DFT results

cubic YCu$_6$O$_8$ [#225], neutral O vacancy, 60-atom cell, from the pure elements | HSE06 (remark: doubtful: it includes the strain energy of another functional's geometry) | ΔE$_f$: 1.24 eV
Au2Cu8Si [C2/m] | PBEsol (remark: without LO-TO splitting) | highest Γ-point phonon frequency: 276 cm⁻¹
TiNbV [P4/nmm] | PET-OMat-S (machine-learned potential) | frequency of the lowest Γ-point optical mode (negative values denote imaginary frequencies): 39.92 cm⁻¹
HfNi6Ge6 [P6/mmm], (10-11) surface, 3.8 Å film | r2SCAN | γ$_{surf}$: 1.35 J/m^2
orthorhombic Ga$_2$S$_3$ [#36], atomically thin sheet, 2 layers | HISS | theoretical min. direct gap: 3.396 eV | direction-averaged hole mass m$_h$ (harmonic mean): 0.661 m0; vs measured: bulk Ga2S3 (Cc): band gap = 2.8 eV
tetragonal Mg$_2$ZnN$_2$(100) surface [#139], 6.3 Å film | LDA (remark: doubtful: it includes the strain energy of another functional's geometry) | γ$_{surf}$: 1.69 J/m^2
monoclinic WMo$_2$S$_4$Te$_2$ [#8], atomically thin sheet, 2 layers | r2SCAN+rVV10 | theoretical min. direct gap: 1.520 eV
tetragonal Fe$_3$Co$_2$Pd(110) surface [#123], 5.8 Å film | PBEsol | WF: 4.90 eV